Calculations on a neutral missing C atom (next to 3 Ta and 3 Ti) in Ti2WTa3C6 (P-1, #2) (24-atom cell, μi = μi(pure element)) with r²SCAN+D3(BJ)-ATM (remark: doubtful: it includes the strain energy of another functional's geometry) yield a formation energy E_f of 1.1 eV.
With hybrid DFT (HSE06), we obtain for Ta3Ba2NaO9 (P-3m1, #164) a near-Fermi-level density of states (DOS, window half-width ≈ 0.4 eV) of 0.170 states/eV per atom.
With DFT (r2SCAN), we obtain for a neutral missing F atom (11-fold site) in Pb4F7I (Cmcm, #63) (24-atom simulation cell) a total spin moment per cell of 1 μ_B and a largest local spin magnetic moment μ_spin of 0.076 μ_B.
Calculations on the (11-20) face of Y3C2 (R-3m, #166) (9.0 Å thick film) with DFT (PBEsol) yield a calculated electronic band gap of 0.0 eV.
With hybrid DFT (HSE06), we obtain for the (001) face of Bi4Hf5 (I4/m, #87) (3.8 Å thick film) a calculated electronic band gap of 0.0 eV.
Calculations on a Sb-on-Si substitution in MnGdSi (P4/nmm, #129) (sublattice concentration 1/8) with DFT (PBEsol) yield a unit-cell parameter a of 3.927 Å, a c-axis lattice parameter of 7.136 Å, an avg. dopant–NN distance (4 neighbors) of 2.611 Å and a volume change per atom of 2.291 %.
With DFT (r2SCAN), we obtain for the (11-20) face of NiPd3Co2 (P3m1, #156) (7.9 Å thick film) a mean nearest-neighbour distance of 2.459 Å, a geometric slab thickness excluding atomic radii of 6.889 Å and a shortest interatomic contact of 2.314 Å.
With DFT (r2SCAN), we obtain for the (100) face of CuNiLaSi2 (I-4m2, #119) (6.1 Å thick film) an E_surf of 1.6 J/m2.